Calculated properties

Pnma TiSi(001) on Pnnm RuAs2(001) by r²SCAN+rVV10 (remark: this method failed a lab check: work of separation) -> work of separation W_sep 2.81 J/m2
Pm3̄m NbO(110) on P6₂22 NbGe₂(101̄0) by r²SCAN+rVV10 -> work of separation W_sep 2.15 J/m2, minimum distance across the interface d_min 2.04 Å, contact potential across the interface -1.26 eV
F4̄3m AlSb(110) on I4₁/a HfGeO₄(112) by r²SCAN+rVV10 -> work of separation W_sep 1.58 J/m2, minimum distance across the interface d_min 1.75 Å, dipole-induced potential shift at the interface -0.59 eV
I41/amd Sn(110) on Pnma Sb2Se3(100) by r²SCAN+rVV10 (remark: this method failed a lab check: work of separation) -> work of separation W_sep 0.42 J/m2
F4̄3m ZnTe(100) on Pbcn Rh₂S₃(100) by r²SCAN+rVV10 -> work of separation W_sep 1.09 J/m2, minimum distance across the interface d_min 2.43 Å, dipole-induced potential shift at the interface -0.51 eV
C2/m TaTe₂(201̄) on Fm3̄m Co(110) by r²SCAN+rVV10 -> work of separation W_sep 1.41 J/m2, minimum distance across the interface d_min 2.44 Å, contact potential across the interface 0.20 eV
I4₁/amd Sn(100) on Pm3̄m ScPt(110) by r²SCAN+rVV10 -> work of separation W_sep 1.81 J/m2, minimum distance across the interface d_min 2.69 Å, contact potential across the interface 0.47 eV
Fm-3m MgO(100) on P63/mmc Al5C3N(0001) by r²SCAN+rVV10 -> work of separation W_sep 1.01 J/m2, minimum distance across the interface d_min 2.02 Å, dipole-induced potential shift at the interface -1.16 eV
P4/mcc TaTe4(100) on Fm-3m HfN(100) by r²SCAN+rVV10 -> work of separation W_sep 1.34 J/m2, minimum distance across the interface d_min 2.79 Å, contact potential across the interface 2.68 eV
Cmcm ZrSi₂(010) on Pm3̄m BaZrO₃(100) by r²SCAN+rVV10 (remark: this method failed a lab check: work of separation) -> work of separation W_sep 1.68 J/m2
Pmmn TaNi3(010) on Pm-3m FeCo(110) by r²SCAN+rVV10 -> work of separation W_sep 4.53 J/m2, minimum distance across the interface d_min 2.19 Å, contact potential across the interface -0.21 eV
P3̄m1 Tm₂O₂S(0001) on R3̄m RbLaS₂(0001) by r²SCAN+rVV10 -> work of separation W_sep 0.17 J/m2, minimum distance across the interface d_min 3.13 Å, dipole-induced potential shift at the interface 0.26 eV
I4₁/amd Mg₂NF(001) on I4₁/amd BaCu₂O₂(001) by r²SCAN+rVV10 -> work of separation W_sep 1.62 J/m2, minimum distance across the interface d_min 2.01 Å, dipole-induced potential shift at the interface 0.23 eV
Bi(0001) on MoB2(01−12) (rhombohedral MoB2 structure) by r²SCAN+rVV10 -> work of separation W_sep 1.44 J/m2, W_adh (upper limit 2 × metal surface energy) 0.62 J/m2, equilibrium wetting angle θeq 0 °, film–substrate separation 2.00 Å
two-layer InGaS₃ slab by r²SCAN+rVV10 (remark: this method failed a lab check: work of separation) -> ideal work of separation 0.261 J/m2
P3̄m1 AgScSe₂(101̄0) on Fm3̄m Na₂Se(110) by r²SCAN+rVV10 -> work of separation W_sep 0.78 J/m2, minimum distance across the interface d_min 2.72 Å, dipole-induced potential shift at the interface 1.75 eV